{"compound": "Mg2Rh2PdZn5", "space_group": "P4/mbm", "method": "DFT (r2SCAN)", "imaginary dielectric function ε2 (interband only) at 3 eV": 9.4, "imaginary dielectric function ε2 (interband only) at 5 eV": 7.0}